According to LDA, rhombohedral boron monoselenide (BSe) (R3m) has an incompressibility of 52 GPa.
According to HSE06, orthorhombic TiRhCu2Ni2 (Imm2) has an incompressibility of 190 GPa.
At the rev-vdW-DF2 level, orthorhombic scandium(III) selenide (Sc2Se3) (Pnma) shows an incompressibility of 78 GPa.
According to PET-OMat-S (machine-learned potential), ScZr4TiGe4 (P4/m) has an incompressibility of 115 GPa.
At the HSE06 level, tetragonal FeIr4Cd3 (P4/mmm) shows an incompressibility of 194 GPa.
At the r2SCAN level, tetragonal Lu2Pt5Si2 (P4/mmm) shows an incompressibility of 180 GPa.
At the MACE-MPA-0 (machine-learned potential) level, tetragonal In4AlP3As2 (I-4m2) (on the lattice of In4AlP3Sb2) shows an incompressibility of 43 GPa.
According to r2SCAN, orthorhombic MnFe2Si3 (Cmmm) (on the lattice of MnFe2Ge3) has an incompressibility of 80 GPa.